Simulation summary

1. an adlayer of atomic P on Ni/Si-terminated NiSi(010) (axes b < a < c), 1.16 nm² cell: optB88-vdW//rev-vdW-DF2 (remark: not checked against measurements; at best metastable in rev-vdW-DF2) adsorbate formation energy averaged over the layer, 15.6 nm⁻², with chemical potentials set by PH$_3$(g) and H$_2$(g) -0.49 eV
2. EtCp/Rh(111), 1.57 nm² cell: optB88-vdW//rev-vdW-DF2 (remark: not checked against measurements) adsorbate formation energy averaged over the layer, 0.6 nm⁻², with chemical potentials set by CH$_4$(g) and H$_2$(g) 4.58 eV, adsorbate formation energy averaged over the layer, 1.3 nm⁻², with chemical potentials set by CH$_4$(g) and H$_2$(g) 4.64 eV, adsorbate formation energy averaged over the layer, 1.9 nm⁻², with chemical potentials set by CH$_4$(g) and H$_2$(g) 4.68 eV, adsorbate formation energy averaged over the layer, 2.5 nm⁻², with chemical potentials set by CH$_4$(g) and H$_2$(g) 4.75 eV, adsorbate formation energy averaged over the layer, 3.2 nm⁻², with chemical potentials set by CH$_4$(g) and H$_2$(g) 5.36 eV
3. CH$_3$CH(CH$_2$)CH$_3$/Al$_3$Sc(111), Al/Sc-terminated surface, 1.16 nm² cell: r2SCAN+rVV10//rev-vdW-DF2 (remark: not checked against measurements) adsorbate formation energy averaged over the layer, 0.9 nm⁻², with chemical potentials set by CH$_4$(g) and H$_2$(g) 2.32 eV, adsorbate formation energy averaged over the layer, 1.7 nm⁻², with chemical potentials set by CH$_4$(g) and H$_2$(g) 2.32 eV, adsorbate formation energy averaged over the layer, 2.6 nm⁻², with chemical potentials set by CH$_4$(g) and H$_2$(g) 2.32 eV, adsorbate formation energy averaged over the layer, 3.4 nm⁻², with chemical potentials set by CH$_4$(g) and H$_2$(g) 2.29 eV, adsorbate formation energy averaged over the layer, 4.3 nm⁻², with chemical potentials set by CH$_4$(g) and H$_2$(g) 2.51 eV, adsorbate formation energy averaged over the layer, 5.2 nm⁻², with chemical potentials set by CH$_4$(g) and H$_2$(g) 2.75 eV
4. adlayer of SiH$_3$ on the Si-terminated (110) surface of Mo$_3$Si, 1.35 nm² cell: rev-vdW-DF2 (remark: not checked against measurements) adsorbate formation energy averaged over the layer, 0.7 nm⁻², with chemical potentials set by SiH$_4$(g) and H$_2$(g) -1.18 eV, adsorbate formation energy averaged over the layer, 3.0 nm⁻², with chemical potentials set by SiH$_4$(g) and H$_2$(g) -1.17 eV, adsorbate formation energy averaged over the layer, 3.7 nm⁻², with chemical potentials set by SiH$_4$(g) and H$_2$(g) -1.00 eV, adsorbate formation energy averaged over the layer, 4.4 nm⁻², with chemical potentials set by SiH$_4$(g) and H$_2$(g) -0.90 eV, adsorbate formation energy averaged over the layer, 5.9 nm⁻², with chemical potentials set by SiH$_4$(g) and H$_2$(g) -0.77 eV
5. overlayer of I atoms on the mixed Mo/Si termination of tetragonal MoSi$_2$(110), 1.25 nm² cell: rev-vdW-DF2 (remark: not checked against measurements) mean reaction energy per adsorbate for forming the adlayer from I2(g), at 5.6 nm⁻² -1.81 eV, mean reaction energy per adsorbate for forming the adlayer from I2(g), at 6.4 nm⁻² -1.60 eV, mean reaction energy per adsorbate for forming the adlayer from I2(g), at 7.2 nm⁻² -1.47 eV
6. an adlayer of CH3CH(CH3)O on Al-terminated Al3Ti(110), 1.4 nm² cell: optB88-vdW//rev-vdW-DF2 (remark: not checked against measurements) integral formation energy per adsorbate at 0.7 nm⁻² coverage, vs. CH$_4$(g), H$_2$O(g) and H$_2$(g) 0.43 eV, integral formation energy per adsorbate at 1.4 nm⁻² coverage, vs. CH$_4$(g), H$_2$O(g) and H$_2$(g) 0.41 eV, integral formation energy per adsorbate at 2.9 nm⁻² coverage, vs. CH$_4$(g), H$_2$O(g) and H$_2$(g) 0.41 eV, integral formation energy per adsorbate at 3.6 nm⁻² coverage, vs. CH$_4$(g), H$_2$O(g) and H$_2$(g) 0.39 eV, integral formation energy per adsorbate at 4.3 nm⁻² coverage, vs. CH$_4$(g), H$_2$O(g) and H$_2$(g) 0.45 eV, integral formation energy per adsorbate at 5.0 nm⁻² coverage, vs. CH$_4$(g), H$_2$O(g) and H$_2$(g) 0.66 eV
7. an adlayer of dmpd on Ru(0001), 1.59 nm² cell, dmpd: 2,4-dimethylpentadienyl: rev-vdW-DF2 (remark: not checked against measurements) adsorbate formation energy averaged over the layer, 0.6 nm⁻², with chemical potentials set by CH$_4$(g) and H$_2$(g) 3.91 eV, adsorbate formation energy averaged over the layer, 1.3 nm⁻², with chemical potentials set by CH$_4$(g) and H$_2$(g) 4.10 eV, adsorbate formation energy averaged over the layer, 1.9 nm⁻², with chemical potentials set by CH$_4$(g) and H$_2$(g) 4.20 eV, adsorbate formation energy averaged over the layer, 2.5 nm⁻², with chemical potentials set by CH$_4$(g) and H$_2$(g) 4.62 eV, adsorbate formation energy averaged over the layer, 3.8 nm⁻², with chemical potentials set by CH$_4$(g) and H$_2$(g) 5.72 eV
8. surface-bound CH$_3$O on the Al-terminated (001) plane of theta-phase CuAl$_2$, 1.46 nm² cell: optB88-vdW//rev-vdW-DF2 (remark: not checked against measurements; the surface itself rearranges; may be far too high, as forms that rebuild the surface were set aside) integral formation energy per adsorbate at 9.6 nm⁻² coverage, vs. CH$_4$(g), H$_2$O(g) and H$_2$(g) -0.38 eV, integral formation energy per adsorbate at 10.9 nm⁻² coverage, vs. CH$_4$(g), H$_2$O(g) and H$_2$(g) -0.25 eV
9. an adlayer of atomic Ni on Ni-terminated δ-Ni2Si(100) (axes b < a < c), 1.05 nm² cell: r2SCAN+rVV10//rev-vdW-DF2 (remark: not checked against measurements; lies above a mixture of thinner and denser layers in rev-vdW-DF2; may include the slab's own magnetism; the program warned about an electronic state) adlayer formation energy per adsorbate at 15.3/nm², with bulk Ni as the reference state 0.33 eV
10. layer of adsorbed NH$_2$ on N-terminated ε-TaN(10$\bar{1}$1), 1.12 nm² cell: r2SCAN+rVV10//rev-vdW-DF2 (remark: not checked against measurements; the surface itself rearranges) adsorbate formation energy averaged over the layer, 11.6 nm⁻², with chemical potentials set by NH$_3$(g) and H$_2$(g) -0.89 eV
11. adlayer of SiH on the Si-terminated (110) surface of Mo$_5$Si$_3$, 1.01 nm² cell: rev-vdW-DF2 (remark: not checked against measurements; at best metastable in rev-vdW-DF2) adsorbate formation energy averaged over the layer, 17.9 nm⁻², with chemical potentials set by SiH$_4$(g) and H$_2$(g) 0.23 eV
12. atomic Si adsorbed on Si/Ti-terminated Ti$_5$Si$_3$(0001), 1.44 nm² cell: optB88-vdW//rev-vdW-DF2 (remark: not checked against measurements; at best metastable in rev-vdW-DF2; its magnetic state may differ from rev-vdW-DF2's; the program warned about an electronic state) adsorbate formation energy averaged over the layer, 19.4 nm⁻², with chemical potentials set by SiH$_4$(g) and H$_2$(g) -0.01 eV
13. adlayer of hfac on Ir(111), 1.61 nm² cell, hfac: hexafluoroacetylacetonate: RPBE//rev-vdW-DF2 (remark: not checked against measurements; lies above a mixture of thinner and denser layers in rev-vdW-DF2) E$_{form}$ per adsorbate (average), coverage 1.2 nm⁻², gas-phase references H$_2$O, CH$_4$, HF and H$_2$ 11.94 eV
14. an adlayer of atomic N on Si-terminated MnP-type RhSi(011) (axes b < a < c), 1.58 nm² cell: rev-vdW-DF2 (remark: not checked against measurements; the surface itself rearranges; at best metastable in rev-vdW-DF2; lies above a mixture of thinner and denser layers in rev-vdW-DF2) mean reaction energy per adsorbate for forming the adlayer from N$_2$(g), at 7.6 nm⁻² 0.52 eV
15. CH$_3$C/CoSi$_2$(110), Co/Si-terminated surface, 1.21 nm² cell: optB88-vdW//rev-vdW-DF2 (remark: not checked against measurements; the surface itself rearranges; lies above a mixture of thinner and denser layers in rev-vdW-DF2) adsorbate formation energy averaged over the layer, 9.1 nm⁻², with chemical potentials set by CH$_4$(g) and H$_2$(g) 2.09 eV
16. atomic Al on the Al-terminated Al$_3$Ta(110) surface, 1.4 nm² cell: rev-vdW-DF2 (remark: not checked against measurements; lies above a mixture of thinner and denser layers in rev-vdW-DF2) adlayer formation energy per adsorbate at 2.2/nm², with bulk Al as the reference state 0.21 eV, adlayer formation energy per adsorbate at 4.3/nm², with bulk Al as the reference state 0.14 eV, adlayer formation energy per adsorbate at 6.5/nm², with bulk Al as the reference state 0.11 eV, adlayer formation energy per adsorbate at 8.6/nm², with bulk Al as the reference state 0.07 eV, adlayer formation energy per adsorbate at 10.8/nm², with bulk Al as the reference state 0.07 eV, adlayer formation energy per adsorbate at 12.9/nm², with bulk Al as the reference state 0.05 eV